α-cristobalite SiO2(101) surface with 4.9 single silanol groups/nm², reaction O-Ta(NMe2)2(OH)2* + H2O → O-Ta(NMe2)(OH)3* + HNMe2 (co-reactant's ligand exchange; following O-H* + Ta(NMe2)5 → O-Ta(NMe2)4* + HNMe2 and then O-Ta(NMe2)4* + H2O → O-Ta(NMe2)3(OH)* + HNMe2 and then O-Ta(NMe2)3(OH)* + H2O → O-Ta(NMe2)2(OH)2* + HNMe2; the grafted Ta is bonded to one O and one OH of the surface), simulation cell of area 1.63 nm² by transition-state theory on rev-vdW-DF2//r2SCAN+rVV10 (remark: r2SCAN+rVV10 missed its lab check on barriers; the products lie above the transition state) -> common logarithm of the reaction rate in s⁻¹ per open site under 1 Torr of reactant gas at 300 °C 4.7, common logarithm of the reaction rate in s⁻¹ per open site under 1 Torr of reactant gas at 400 °C 4.2, log10 k for the surface reaction of the adsorbed reactant (k in s⁻¹, 100 °C) 8.3, log10 k for the surface reaction of the adsorbed reactant (k in s⁻¹, 200 °C) 9.2, log10 k for the surface reaction of the adsorbed reactant (k in s⁻¹, 300 °C) 9.7, log10 k for the surface reaction of the adsorbed reactant (k in s⁻¹, 400 °C) 10.1